At the HSE06 on r2SCAN geometries level, a Ga atom (bonded to 4 O; 2.68 Å from the defect) at interstitial H (charge -1; as a hydroxyl; nearest metals Ga at 2.4 Å, Ga at 2.6 Å, Ga at 2.7 Å, Ga at 2.7 Å and Ga at 2.8 Å) in amorphous InGaO_x (In/Ga = 1/5) (remark: such values missed their lab check; a learned potential made the glass; metals trap two of the electrons, and in HSE06 such forms are almost never as stable as charge +1) shows a C_Q (e²qQ/h) of ⁷¹Ga of 18.6 MHz. According to HSE06 on r2SCAN geometries, a Ga atom (bonded to 5 O; 3.67 Å from the defect) at an O vacancy holding one H (charge +1; as H on metal; the missing O was bonded to 3 Ga; nearest metals Ga at 1.6 Å, Ga at 1.9 Å, Ga at 2.3 Å, Ga at 3.2 Å and Ga at 3.6 Å) in amorphous GaZnO_x (Ga/Zn = 5/1) (remark: such values missed their lab check; a learned potential made the glass; includes a lasting rearrangement of the glass) has a C_Q (e²qQ/h) of ⁷¹Ga of 14.3 MHz.